[r²SCAN] Y4Ge3 [I-43d]: magnetization M = 0.0 Bohr magnetons per atom